Computed values

According to r²SCAN, ThCr<sub>2</sub>Ge<sub>2</sub>C (space group P4/mmm) has a magnetization M of 0.00 μ_B/atom.
At the r²SCAN level, CrGe<sub>2</sub> (space group P6<sub>2</sub>22) shows a magnetization M of 0.00 μ_B/atom.
At the r²SCAN level, MgBeSn<sub>2</sub>As<sub>4</sub> (space group I-4) shows a magnetization M of 0.00 μ_B/atom.
At the r²SCAN level, Ca<sub>2</sub>ZrSi<sub>4</sub>O<sub>12</sub> (space group P2<sub>1</sub>/m) shows a magnetization M of 0.00 μ_B/atom.
According to r²SCAN, kesterite-type CuZn<sub>2</sub>InS<sub>4</sub> has a magnetization M of 0.00 μ_B/atom.
According to r²SCAN, MnCr<sub>2</sub>Se<sub>4</sub> (space group C2/m) has a magnetization M of 0.00 μ_B/atom.
According to r2SCAN+rVV10, CsCd(NO<sub>3</sub>)Br<sub>2</sub> (space group P6<sub>3</sub>/mmc) has a magnetization M of 0.00 μ_B/atom.
At the r2SCAN+rVV10 level, Gd<sub>4</sub>As<sub>3</sub> (space group I-43d) shows a magnetization M of 4.42 μ_B/atom.
According to r²SCAN, CuCd2GaTe4 (space group I-4) has a magnetization M of 0.00 μ_B/atom.
At the r2SCAN+rVV10 level, CsZnScS<sub>3</sub> (space group Cmcm) shows a magnetization M of 0.00 μ_B/atom.
At the r2SCAN+rVV10 level, Bi4O3(BO3)2 (space group P21/c) shows a magnetization M of 0.00 μ_B/atom.
At the HSE level, CuPt-ordered InGaP2 (space group R3m) shows a magnetization M of 0.00 μ_B/atom.